Simulation summary

Task: estimate the HSE06 on r2SCAN geometries result for an O atom (bonded to 1 In and 2 Ga; 2.25 Å from the defect) at interstitial H (charge -1; as H on metal; nearest metals Ga at 1.6 Å, Ga at 2.0 Å, Ga at 2.8 Å, Zn at 3.3 Å and In at 3.4 Å) in amorphous InGaZnO4 with a low mass density of 4.75 g cm⁻³ (remark: such values missed their lab check; a learned potential made the glass; usually not the lowest form at this charge).
Answer: quadrupole coupling C_Q of ¹⁷O -5.48 MHz